| Crystal | Space group | Functional | Result |
|---|---|---|---|
| sodium aluminum germanide NaAl<sub>5</sub>Ge | Amm2, No. 38 | r2SCAN+rVV10 | current spin polarization (I<sub>maj</sub> − I<sub>min</sub>)/(I<sub>maj</sub> + I<sub>min</sub>) 0.0 %; root-mean-square band velocity at E<sub>F</sub> 8.47 10⁵ m/s; smallest unscreened plasma frequency for any polarisation direction 3.17 eV; ρλ figure of merit 15.1 10⁻¹⁶ Ω m²; ρ × λ (best axis) 10.0 10⁻¹⁶ Ω m²; ρ<sub>0λ</sub> along the worst transport axis 37.5 10⁻¹⁶ Ω m² |
| potassium nickel phosphide K<sub>3</sub>Ni<sub>2</sub>P<sub>2</sub> | C2/m, No. 12 | DFT (PBEsol) | current spin polarization (I<sub>maj</sub> − I<sub>min</sub>)/(I<sub>maj</sub> + I<sub>min</sub>) 0.0 %; ω<sub>p</sub>,max/ω<sub>p</sub>,mid 2.9 |
| Hf2SeS | P-6m2 | r2SCAN meta-GGA | current spin polarization (I<sub>maj</sub> − I<sub>min</sub>)/(I<sub>maj</sub> + I<sub>min</sub>) 0.0 % |
| Li4PdPt3 | P-6m2 | r2SCAN+rVV10 | current spin polarization (I<sub>maj</sub> − I<sub>min</sub>)/(I<sub>maj</sub> + I<sub>min</sub>) 0.0 %; root-mean-square band velocity at E<sub>F</sub> 9.35 10⁵ m/s; smallest unscreened plasma frequency for any polarisation direction 3.52 eV; ρλ figure of merit 10.0 10⁻¹⁶ Ω m²; ρ × λ (best axis) 7.4 10⁻¹⁶ Ω m²; ρ<sub>0λ</sub> along the worst transport axis 34.0 10⁻¹⁶ Ω m² |
| lutetium iridium hydride LuIrH | P4/mmm, No. 123 | r2SCAN+rVV10 | current spin polarization (I<sub>maj</sub> − I<sub>min</sub>)/(I<sub>maj</sub> + I<sub>min</sub>) 0.0 %; root-mean-square band velocity at E<sub>F</sub> 8.45 10⁵ m/s; smallest unscreened plasma frequency for any polarisation direction 3.03 eV; ρλ figure of merit 15.0 10⁻¹⁶ Ω m²; ρ × λ (best axis) 6.9 10⁻¹⁶ Ω m²; ρ<sub>0λ</sub> along the worst transport axis 36.9 10⁻¹⁶ Ω m² |
| Th5Si4Te3 | R3m | r2SCAN meta-GGA | current spin polarization (I<sub>maj</sub> − I<sub>min</sub>)/(I<sub>maj</sub> + I<sub>min</sub>) 0.0 %; smallest unscreened plasma frequency for any polarisation direction 0.92 eV; largest plasma energy ħω_p along any direction 4.77 eV; ρλ figure of merit 21.5 10⁻¹⁶ Ω m²; ρ × λ (best axis) 14.7 10⁻¹⁶ Ω m²; ρ<sub>0λ</sub> along the worst transport axis 279.2 10⁻¹⁶ Ω m² |
| intermetallic Mg<sub>2</sub>Ga<sub>5</sub> | I4/mmm, No. 139 | r2SCAN meta-GGA | current spin polarization (I<sub>maj</sub> − I<sub>min</sub>)/(I<sub>maj</sub> + I<sub>min</sub>) 0.0 %; smallest unscreened plasma frequency for any polarisation direction 3.77 eV; largest plasma energy ħω_p along any direction 5.36 eV; ρλ figure of merit 20.1 10⁻¹⁶ Ω m²; ρ × λ (best axis) 17.1 10⁻¹⁶ Ω m²; ρ<sub>0λ</sub> along the worst transport axis 30.4 10⁻¹⁶ Ω m² |
| cesium palladium bismuth sulfide CsPd<sub>5</sub>BiS<sub>2</sub> | Amm2, No. 38 | r2SCAN+rVV10 | current spin polarization (I<sub>maj</sub> − I<sub>min</sub>)/(I<sub>maj</sub> + I<sub>min</sub>) 0.0 %; root-mean-square band velocity at E<sub>F</sub> 5.37 10⁵ m/s; smallest unscreened plasma frequency for any polarisation direction 0.23 eV; ρλ figure of merit 21.8 10⁻¹⁶ Ω m²; ρ × λ (best axis) 14.3 10⁻¹⁶ Ω m²; largest plasma energy ħω_p along any direction 4.41 eV |